Simulation summary

Q: What does harmonic transition-state theory on optB88-vdW//rev-vdW-DF2 give for the reaction Ru(cymene)* → Ru(cyclo[C(CH(CH3)2)CHCHC(CH2)CHCH])* + H* on Ru(0001) (cymene: p-cymene) (remark: the same calculation in rev-vdW-DF2 missed its lab check on barriers; an adsorbate's ring lies on the surface, and has nearly left its metal)?
A: The log10 of the reverse rate constant in s⁻¹ at 300 °C, per site at unit coverages is 2.6.